First-principles data

At the DFT (PBEsol) level, ZrNbC (P3m1) (periodic 3/3 multilayer) shows an E_form of -0.56 eV per atom. According to hybrid DFT (HSE06), MgPtAl (P6_3/mmc) has a calculated Eg of 0.00 eV. At the DFT (r2SCAN) level, TaNbMo6 (P4/mmm) (2 + 2 superlattice) shows a calculated Eg of 0.00 eV. According to SevenNet-0+D3(BJ) (machine-learned potential), Sr2Ag2Bi2Se3S3 (Pm) (1 + 1 superlattice) has a volume per atom of 25.2 Å^3/atom. According to DFT (PBEsol), CoAlGe (P4/nmm) has a lattice parameter along the a axis of 3.882 Å, a lattice parameter c of 5.512 Å, a density ρ of 6.338 g/cm³, a mean nearest-neighbour distance of 2.446 Å and an avg. distance from Ge to its 10 NNs of 2.623 Å. At the rVV10 level, Mn2AlIn (P4/mmm) shows a magnetization M of 1.28 Bohr magnetons per atom. At the DFT-LDA level, Ni2TeSe3S3 (P31m) (periodic 1/1 multilayer) shows an electronic DOS in a window of about ±0.4 eV centered on the Fermi energy of 0.545 states/eV per atom. According to SevenNet-0 (machine-learned potential), Ta2Nb2FePt (Cmmm) (2 + 2 superlattice) has a volume per atom of 16.7 Å^3/atom. At the mBJ level, NaLiSc2S4 (P3m1) (periodic 2/2 multilayer) shows an E_onset (α = 10 μm⁻¹) of 3.199 eV, a reflectance (589 nm) of 19.40 %, an index of refraction at 589 nm of 2.575, an absorption index k at 589 nm of 0.000, an index of refraction at 193 nm of 1.348 and an absorption index k at 193 nm of 1.642. According to DFT (r2SCAN), SnPbTe2 (P4/mmm) (periodic 3/3 multilayer) has a volume per atom of 33.7 Å^3/atom. At the DFT (r2SCAN) level, ZrScAl (P3m1) (periodic 2/2 multilayer) shows a volume per atom of 20.8 Å^3/atom. At the OFR2 level, Mo4Rh2CoNi (Pmm2) (periodic 1/1 multilayer) (remark: doubtful: it includes the strain energy of another functional's geometry) shows an E_form of -0.09 eV per atom.